Formula  Space group  Method  Remark  Result  measured
monoclinic Cu$_{2}$SiS$_{3}$(021) slab  Cc  r²SCAN  may be polar  surface energy 0.5 J/m2  -
magnesium monoxide  -  r²SCAN  -  density 3.63 g/cm³; energy above competing phases -1584 meV/atom; cohesive energy 5.26 eV/atom  density = 3.58 g/cm³ (Irtran 5), cohesive energy = 1000 kJ/mol, or 5.182 eV per atom (enthalpy of atomization)
InSbSe  Pbam  r2SCANh  -  magnetic moment 0.0 μB/atom  -
Hf$_{3}$Os  Immm  r²SCAN  -  formation energy -0.4 eV/atom  -
ErCu4Ag  F-43m  r²SCAN  -  adsorption energy of H by r2SCAN -0.57 eV; adsorption energy of S by r2SCAN -2.92 eV  -
Zr3Ge2  P4/mbm  r2SCAN+rVV10  -  volume 19 Å³/atom  -
FeO  C2/m  HSE  -  computed band gap 2.3 eV  -
CaGeI$_{4}$  C2/m  r2SCAN+rVV10  -  formation energy -1.1 eV/atom  -